First-principles data

| Crystal | Case | Theory | Remark | Transition-state energy (relative to the separated reactants) [eV] | Activation barrier (from the adsorbed state) [eV] |
|---|---|---|---|---|---|
| W(110), with half a layer of O in threefold hollows (2×1) | reaction [C4H9S]* + Hf(NMe2)4 → NMe2* + [C4H9S]Hf(NMe2)3 (Hf(NMe2)4 = tetrakis(dimethylamido)hafnium) at a full inhibitor layer of butanethiol (bound by BuSH → C4H9S* + ½ H2; 5.3 per nm²), less one molecule per cell,, 1.70 nm² cell | optB88-vdW//r2SCAN+rVV10 | not checked against measurements; from a constrained structure, not a true saddle; the reference layer relaxed to a lower form | 2.39 | 3.23 |